Computed values

A surface O atom (bonded to H and Si, and to Zr of the adsorbate; 0.1 Å above the adsorbate-free surface's top heavy atom) beside the adsorbed product of the step O-H* + Zr(NEtMe)4 → O-Zr(NEtMe)3* + HNEtMe on α-cristobalite SiO2(101) surface with 4.9 single silanol groups per nm² (coverage 0.61 per nm²) was studied in r2SCAN ΔSCF on r2SCAN+rVV10 geometries (remark: its lab check passed, but had no case like this; the product may have lower forms), where its O 1s binding energy (referenced to the vacuum level of the adsorbate-free surface, calibrated to one measured line) equals 538.93 eV, its O 1s core-level shift with respect to the substrate line equals 0.96 eV, its initial-state component of the O 1s binding energy shift with respect to the substrate line equals 0.81 eV and its final-state (screening) contribution to the O 1s binding energy shift from the substrate line equals 0.15 eV.
A surface O atom (bonded to 3 Hf; 3.2 Å below the adsorbate-free surface's top heavy atom; one of 2 alike) beside intact adsorbed SiMe3(NMe2) on fluorinated (-111) facet of m-HfO2 (θ_F = 18.3 nm⁻²) (coverage 0.76 per nm²) was studied in HSE06 ΔSCF on r2SCAN+rVV10 geometries (remark: its lab check passed, but had no case like this; the surface is metastable, as it has a lower form; a bond of the surface opens), where its O 1s binding energy (referenced to the vacuum level of the adsorbate-free surface, calibrated to one measured line) equals 537.66 eV and its O 1s core-level shift with respect to the substrate line equals -0.29 eV.